According to LDA, V4Se3S5 (Cm) (remark: doubtful: it includes the strain energy of another functional's geometry) has a ΔE_mix vs. P-3m1 VSe2 and P-3m1 VS2 of -1.370 meV atom⁻¹.